FrInO2 (francium indium oxide) (I-42d, #122), (110) surface, t_film = 15.7 Å; PBEsol; electron affinity: 3.26 eV
Sc-Co-Ga compound Sc2CoGa (P4/mmm, #123), aluminum atom occupying a cobalt lattice site, 1 in every 8 substituted; HSE06; electronic density of states near the Fermi level (within about 0.4 eV): 0.343 states/eV per atom; DOS spin polarization near EF: 17.44 %; total spin moment per cell: 7.219 μ_B; maximum site-projected spin moment: 1.825 μ_B